DFT results

| Crystal | Case | Functional | Remark | Result |
|---|---|---|---|---|
| surface reaction Ru(CH3C(CH)CHC(CH2)CH3)_ads → Ru_ads + CH3C(CH)CHC(CH2)CH3_ads on Ru(10-15) | - | r2SCAN+rVV10//rev-vdW-DF2 | this method puts whole depositions too far uphill | energy of reaction with all species adsorbed separately 0.61 eV |
| otherwise bare Ge(001)-(2×1) | reaction SiH3* → SiH2* + H* (decomposition of an adsorbed fragment; the group's H moves to a surface Ge atom that is bonded to its site, and its Si atom bonds to a surface Ge atom that is bonded to its site) at neighbouring atoms of two dimers in one row (Ge-SiH3 and Ge-H), cell cross-section 2.56 nm² parallel to the surface | rev-vdW-DF2//r2SCAN+rVV10 | not checked against measurements; a state with two lone dangling bonds may have a lower, spin-polarized form | energy of reaction 0.38 eV |
| Al(N(CH3)2)2* + TiBr4* → Al(N(CH3)2)2Br* + TiBr3* on the Al-terminated Al3Ti(110) surface | - | rev-vdW-DF2 | this method puts whole depositions too far uphill; the program warned about an electronic state | energy of reaction with all species adsorbed separately -0.06 eV |
| *SiH3I → *SiH3 + *I on t-WSi2(112) (tetragonal phase, Si-terminated) | - | r2SCAN+rVV10//rev-vdW-DF2 | not checked against measurements | energy of reaction with all species adsorbed separately -1.44 eV |
| WO3(ads) → WO2(ads) + O(ads) on the W(110) surface | - | optB88-vdW//rev-vdW-DF2 | this method puts whole depositions too far uphill | energy of reaction with all species adsorbed separately -1.03 eV |
| decomposition of adsorbed CH3NH2 to adsorbed CH2NH2 and adsorbed H on silicon-terminated HfSi(210) (indexed with b < c < a) | - | optB88-vdW//rev-vdW-DF2 | not checked against measurements | energy of reaction with all species adsorbed separately 0.77 eV |
| amorphous SiO2 with 4.1 OH/nm² | reaction O-H* + Si3H8 → O-SiH2(SiH3)* + SiH4, cell footprint 1.45 nm² | r2SCAN+rVV10 | not checked against measurements; one patch of a glass that a learned potential made; the slab has a lower form | ΔE_rxn (separated reactants → adsorbed products) -1.24 eV; overall energy change of reaction from isolated reactants to isolated products -1.09 eV; energy required to desorb the gaseous product 0.15 eV |
| reaction Ti(CH3)2Cp2* → Ti(CH3)Cp2* + CH3* on Si-terminated C54-TiSi2(111) | - | RPBE//rev-vdW-DF2 | this method puts whole depositions too far uphill | energy of reaction with all species adsorbed separately -0.53 eV |
| Al2O3(0001) (α phase, clean surface) | etch step *OH + *OH → *O + H2O(g) (H2O forming from OH and a neighbouring OH; once the site has reacted with 2 HBr), computational cell spanning 1.37 nm² in the surface plane | HSE06-D3(BJ)//r2SCAN+rVV10 | not checked against measurements; may include halogens' moves to other cations; other bonds change too; the initial surface may have a lower form | reaction energy (to the separated products, at the best site found) 2.74 eV |
| reaction Al(CH3CH(CH2)CH3)(CH3CH(CH3)O)* → Al(CH3CH(CH2)CH3)* + CH3CH(CH3)O* on Al-terminated γ-TiAl(110) | - | optB88-vdW//rev-vdW-DF2 | this method puts whole depositions too far uphill | energy of reaction with all species adsorbed separately 0.25 eV |
| AlH3Cl* + Cu* → AlH2Cl* + CuH* on Al-terminated θ-CuAl2(001) | - | RPBE//rev-vdW-DF2 | this method puts whole depositions too far uphill; the surface itself rearranges | energy of reaction with all species adsorbed separately -0.18 eV |
| the reaction SiN(C(CH3)(NCH(CH3)2))(CH(CH3)2)* → iPr-amd* + Si* on Si-terminated NiSi2(111) | iPr-amd: N,N'-diisopropylacetamidinate | rev-vdW-DF2 | not checked against measurements | energy of reaction with all species adsorbed separately -0.28 eV |
| SiHF2(ads) → SiHF(ads) + F(ads) on tetragonal MoSi2(110) (Mo/Si termination) | - | rev-vdW-DF2 | not checked against measurements | energy of reaction with all species adsorbed separately 0.33 eV |
| the reaction CH3C(CH)OH* → CH3C(CH)O* + H* on Si-terminated MnP-type RhSi(011) (axes b < a < c) | - | optB88-vdW//rev-vdW-DF2 | not checked against measurements | energy of reaction with all species adsorbed separately -0.84 eV |
| CH2CNHC(ads) → CH2CNC(ads) + H(ads) on the Co(0001) surface | - | RPBE//rev-vdW-DF2 | not checked against measurements | energy of reaction with all species adsorbed separately 0.04 eV |
| surface reaction CH3NC(CH3)O(ads) + O(ads) → CH3C(O)NCH2(ads) + OH(ads) on Rh(111) | - | r2SCAN+rVV10//rev-vdW-DF2 | not checked against measurements; the slab's lower magnetic state isn't used | energy of reaction with all species adsorbed separately 0.02 eV |